Simulation summary

When AgBa₂O₃ (#71) is calculated with r2SCAN, the calculated density is 6.55 g/cm3, the energy above the convex hull of competing phases is -46 meV per atom, the E_coh per atom is 4.62 eV per atom and the DOS at the Fermi level is 0.10 per eV per atom. We ran r2SCAN on K₄LiO₁₀Ta₃ (#186) and found that its mean atomic volume is 16 Å³/atom. When MoO₆RbV (#9) is calculated with r2SCAN, the enthalpy of formation is -2.3 eV per atom. When BCoNTh (#129) is calculated with r2SCAN, the mean atomic volume is 12 Å³/atom. When BK₂NaP₂ (#127) is calculated with DD-r²SCANH, the computed electronic band gap is 2.2 eV. When AuITe (#14) is calculated with r²SCAN+rVV10, the enthalpy of formation is -0.1 eV per atom. When TiNi2ZnAl4 (I4/mmm) is calculated with r2SCAN, the computed electronic band gap is 0.0 eV. We ran PBEsol on BaLiPbSn (#63) and found that its ρ(300 K) for 8 nm × 8 nm wire is 44.7 micro-ohm cm.